Calculated properties

- gaseous BH2(OH2), name: aquadihydridoboron: B2GP-PLYP-D3(BJ)//ωB97X-D3(BJ) (remark: not checked against measurements; the neutral has a lower form; this method's vertical and adiabatic electronic energies are in an impossible order, so at least one is poor) adiabatic EA with the anion optimized to a complex of weakly interacting fragments 3.55 eV
- gaseous Co(acac), name: (acetylacetonato)cobalt: B2GP-PLYP-D3(BJ)//ωB97X-D3(BJ) (remark: not checked against measurements; spin-contaminated; an electronic state is unsure; this method's vertical and adiabatic electronic energies are in an impossible order, so at least one is poor) adiabatic electron affinity 0.61 eV
- gaseous FeCpMe(CO)2, name: dicarbonyl(cyclopentadienyl)(methyl)iron: ωB97M-V//ωB97X-D3(BJ) (remark: not checked against measurements; the double hybrid and the other functionals disagree) adiabatic electron affinity 0.22 eV
- gaseous SnH2(CO), name: carbonyldihydridotin: PBE0-D3(BJ)//ωB97X-D3(BJ) (remark: not checked against measurements; another form is lower in this method) adiabatic EA with the anion optimized to a complex of weakly interacting fragments 0.79 eV, VDE (fragmented anion, loosely held together) 1.30 eV
- gaseous TaCl5(NCMe), name: (acetonitrile)pentachlorotantalum: B2GP-PLYP-D3(BJ)//ωB97X-D3(BJ) (remark: not checked against measurements; the ion may have a lower form) adiabatic electron affinity 1.99 eV
- gaseous CuO, name: copper monoxide: CCSD(T)//ωB97X-D3(BJ) adiabatic electron affinity 1.81 eV
- gaseous BMe2(StBu), name: (tert-butanethiolato)dimethylborane: CCSD(T)//ωB97X-D3(BJ) (remark: not checked against measurements; the ion is at best metastable) adiabatic electron affinity -0.54 eV, VDE of the anion 0.33 eV
- gaseous W(CO)5(PMe3), name: pentacarbonyl(trimethylphosphine)tungsten: r²SCAN-D4//ωB97X-D3(BJ) (remark: not checked against measurements; more diffuse functions might bind the anion more) adiabatic electron affinity 0.51 eV, VDE of the anion 0.47 eV
- gaseous AsMe2(OSiMe3), name: dimethyl(trimethylsiloxy)arsine: B2GP-PLYP-D3(BJ)//ωB97X-D3(BJ) (remark: not checked against measurements; the ion is at best metastable) adiabatic EA with the anion optimized to a complex of weakly interacting fragments -0.33 eV, VDE (fragmented anion, loosely held together) 1.87 eV
- gaseous BMe2Ph, name: dimethyl(phenyl)borane: PBE0-D3(BJ)//ωB97X-D3(BJ) (remark: not checked against measurements; more diffuse functions might bind the anion more) adiabatic electron affinity 0.17 eV, VDE of the anion 0.31 eV
- gaseous Mo(CO)5(PH3), name: pentacarbonyl(phosphine)molybdenum: B2GP-PLYP-D3(BJ)//ωB97X-D3(BJ) (remark: not checked against measurements) adiabatic EA with the anion optimized to a complex of weakly interacting fragments 0.47 eV, VDE (fragmented anion, loosely held together) 1.99 eV
- gaseous S(NHMe)(NEtMe), name: (ethylmethylamido)(methylamido)sulfur: r²SCAN-D4//ωB97X-D3(BJ) (remark: not checked against measurements; the ion is at best metastable) adiabatic EA with the anion optimized to a complex of weakly interacting fragments -0.37 eV, VDE (fragmented anion, loosely held together) 1.94 eV